[r²SCAN] amorphous phase of In-Ga-Zn-O with 2:1:3 cation stoichiometry, Zn atom (bonded to 4 O; 3.22 Å from the defect) at an O vacancy holding one H (charge -1; as H on metal; the missing O was bonded to 1 In, 1 Ga and 1 Zn; nearest metals Zn at 1.7 Å, Ga at 1.7 Å, In at 2.3 Å, In at 2.8 Å and Zn at 3.2 Å) (remark: such values missed their lab check; a learned potential made the glass; it may ionize in a larger cell; metals trap two of the electrons, and in HSE06 such forms are almost never as stable as charge +1): nuclear quadrupole coupling constant C_Q of ⁶⁷Zn = -10.0 MHz, η (EFG) = 0.49
[binary-encounter-Bethe (BEB) theory on G0W0 levels//ωB97X-D3(BJ)] gaseous NiCl2(NMe3), name: dichloro(trimethylamine)nickel (remark: not checked against measurements): electron collisional ionisation rate coefficient in a Maxwellian plasma with kT_e = 2 eV = 4.1e-16 m³/s, electron collisional ionisation rate coefficient in a Maxwellian plasma with kT_e = 3 eV = 3.6e-15 m³/s, electron collisional ionisation rate coefficient in a Maxwellian plasma with kT_e = 5 eV = 2.5e-14 m³/s, electron collisional ionisation rate coefficient in a Maxwellian plasma with kT_e = 10 eV = 1.3e-13 m³/s
[r²SCAN+rVV10] W(110), with half a layer of O in threefold hollows (2×1), after adsorbing 7.1 F per nm², removal of one surface atom as W(g), 1.13 nm² cell (remark: not checked against measurements; a rebuilt layer, which a real surface needn't reach; an upper bound): minimum removal energy over the sites sampled, any ligands coming from the surface = 7.94 eV
[PBEsol + harmonic transition-state theory on rescaled r²SCAN geometries and vibrations] titanium diboride (No. 191), Cl_i migration, along the fastest axis, parallel to the (001) plane, HCl and H2 partial pressures of 1 bar each, dilute-solution approximation, compound formation neglected (remark: not checked against measurements; one hop wasn't confirmed by a DFT saddle, so a barrier may be higher): log10 permeability in atoms/(m·s) at 100 °C = -165.5, log10 permeability in atoms/(m·s) at 400 °C = -84.2, log10 permeability in atoms/(m·s) at 800 °C = -46.4
[LAK on r²SCAN geometries] Ga2O3 in the amorphous state, O atom (bonded to 3 Ga at 1.87 to 2.02 Å), non-defective cell, melt-quench realization 6 (remark: such values missed their lab check; a learned potential made the glass): ¹⁷O quadrupolar coupling constant C_Q = 4.06 MHz
[dielectric-dependent r²SCAN hybrid on r²SCAN geometries] SiC (F-43m), interstitial He at the C core of the 90° Shockley partial, Burgers vector 1/6⟨112⟩, line along ⟨110⟩, glide plane (111), core structure: glide set, with the double-period reconstruction, one defect per 12.3 Å of line (remark: the same calculation in r2SCAN missed its lab check in Si): binding energy to the dislocation in charge state 0 (positive = attractive) = 1.18 eV
[rev-vdW-DF2//r²SCAN+rVV10] NF3 adsorbed on bare wurtzite ZnO(10-10), coverage 0.75 per nm², intact (remark: not checked against measurements; at best metastable, as a reacted form is lower in r2SCAN+rVV10): binding energy to the surface (negative if bound) = -0.26 eV
[ωB97M-V//ωB97X-D3(BJ)] gas-phase dissociative electron attachment e⁻ + AlMe2(iPr-amd) → AlMe2 + iPr-amd⁻, iPr-amd: N,N'-diisopropylacetamidinato (remark: not checked against measurements): thermochemical threshold at 0 K = 3.43 eV
[r²SCAN+rVV10] otherwise H-terminated Si(111), band of the B-H stretch of BH3 bonded to Si (the higher in wavenumber of 2 such; one mode per cell) at the reacting site after the step B2H6(g) → BH3* + BH3(g) (at two neighbouring top atoms (bare Si and bare Si)), lateral cell size 1.2 nm² (remark: the product may have lower forms): mean length of the bonds involved in the stretch = 1.209 Å, bond-parallel Cartesian force constant k_∥ between the two bonded atoms = 19.2 eV/Å²
[DD-RSH-CAM] Zn3MgSe4 (No. 215), carbon at the magnesium position (CMg), ordered alloy: charge-state transition level (2+/+) referenced to the VBM = 1.37 eV, charge-state transition level (2+/+) under the CBM = 2.00 eV, charge-state transition level (+/−) referenced to the VBM = 2.07 eV, charge-state transition level (+/−) under the CBM = 1.30 eV, charge-state transition level (−/2−) referenced to the VBM = 2.82 eV, charge-state transition level (−/2−) under the CBM = 0.55 eV
[PBEsol on HSE06 geometries] HfO2 on SiO2/Si(001), O vacancy (charge +2; 2.6 Å into the amorphous SiO2 from the SiO2/HfO2 interface nearest the channel's lower face; nearest its centre are Hf at 2.3 Å, O at 2.6 Å and O at 2.6 Å) in a stack (remark: atoms' shifts narrowly missed their lab check; one small model of the interface; includes a wider rearrangement of the stack; atoms move off their sites): initial-state Si 2p BE with the defect minus that without it, for one atom 3.1 Å from the defect center = 1.65 eV, defect-induced O 1s BE shift without final-state effects (one atom 3.2 Å from the defect center, lower signed value of the 2 site types there) = 0.32 eV, change in O 1s binding energy on introducing the defect (initial-state model, single atom, higher in value of 2 kinds of site 3.2 Å from the defect centre) = 1.19 eV, initial-state Hf 4f BE with the defect minus that without it, for one atom 3.3 Å from the defect center = 0.48 eV, initial-state O 1s BE with the defect minus that without it, for one atom 3.4 Å from the defect center = 1.20 eV, initial-state Si 2p BE with the defect minus that without it, for one atom 3.7 Å from the defect center = 0.58 eV
[r²SCAN+rVV10//rev-vdW-DF2] surface step RhCl(CO)2(ads) → RhCl(CO)(ads) + CO(ads) on Al/Rh-terminated RhAl(110) with a preadsorbed CH3 coverage of 5.9 nm⁻², simulation cell of 1.01 nm² in the surface plane (remark: the same calculation in rev-vdW-DF2 missed its lab check on clean surfaces' barriers): ΔE_TS relative to the clean surface (gas-phase reference for both) = 0.81 eV